First-principles data

With hybrid DFT (HSE06), we obtain for a B interstitial defect (B_i) in orthorhombic Sb2S3 a r_min(B–S), charge state q = +3 of 1.91 Å, a r_min(B–S), charge state q = +1 of 1.88 Å and a r_min(B–S), charge state q = -1 of 1.86 Å.
Calculations on a B substitutional on Se (BSe) in Zn4SeS3 (space group P-43m) (atomically ordered alloy) with DFT (r2SCAN) (remark: this charge state isn't settled) yield a r_min(B–S), charge state q = +1 of 1.87 Å and an off-center distance of the B dopant, charge state +1 of 1.27 Å.